compound	space group	case	functional	remark	result
yttrium molybdenum germanide (YMoGe)	P4/nmm	-	r2SCAN+rVV10	-	DOS within ~0.2 eV of EF 0.572 states/eV per atom; spin polarization P close to the Fermi level -47.97 %; largest on-site spin moment 0.170 μB
Hg4SSe3	R3m	-	DFT (PBEsol)	-	theoretical energy gap 0.00 eV
ordered Al0.5Ga0.5As0.75Sb0.25	Amm2	-	DFT (PBEsol)	-	speed of sound (longitudinal, polycrystalline) 4.977 km s⁻¹; isotropic aggregate VS 2.842 km s⁻¹; Debye temperature from elastic constants 324.9 K
Bi3O2S3	I4/mmm	+1.5% uniaxial strain along [100]	r2SCAN+D3(BJ)	-	theoretical lowest direct bandgap 0.422 eV
Br5ClCs2Ge	I4mm	-	AM05	-	wavenumber of the lowest-lying optical phonon at the Brillouin zone centre (negative if imaginary) 38.26 cm-1
aluminum lead bromide (Al2PbBr6)	R3	-	DFT (LDA)	-	E_f -1.23 eV/atom
BaAgZn2Ga	Imm2	-	DFT (PBEsol)	-	wavenumber of the lowest-lying optical phonon at the Brillouin zone centre (negative if imaginary) 36.31 cm-1
BePSb3Si2Zn	P1	-	hybrid DFT (HSE06)	-	reciprocal of the direction-averaged inverse hole effective mass 0.205 mₑ; BeZnSi2P4–BeZnSi2Sb4 mixing energy (I-4 endmembers as reference) 33.93 meV per atom
ordered Cd0.8Zn0.2S0.8Se0.2	R3m	+2.4% biaxial strain in the (0001) plane	DFT (PBEsol)	-	theoretical lowest direct bandgap 0.886 eV
intermetallic HfAuCuIn	F-43m	-	mBEEF	-	cell volume per atom 17.3 A^3/atom
SeTe	C2	-	DFT (PBEsol)	doubtful	ΔH_mix from the P3121 end members Te and Se -18.63 meV per atom
intermetallic Ta2Ru6Al3Zn	I4mm	-	DFT (r2SCAN)	-	theoretical energy gap 0.00 eV
titanium niobium selenide (TiNbSe4)	P2/m	-2% biaxial strain in the (001) plane	r2SCAN+D3(BJ)	-	maximum distance from Ti to its first-shell neighbors 2.548 Å; strain perpendicular to the (001) plane 1.190 %
magnesium zirconium phosphide (MgZr3P)	Pm-3m	-	DFT (r2SCAN)	-	DOS within ~0.2 eV of EF 0.629 states/eV per atom
cesium gallium selenide (CsGaSe2)	C2/c	-	r2SCAN+D4	-	electron effective mass 0.67 mₑ
ordered Mo0.25W0.75S3	P4	-	HSE06+D3	doubtful: the cell and its end members may not have kept one structure	WS3–MoS3 mixing energy (P4/ncc endmembers as reference) -1.253 meV per atom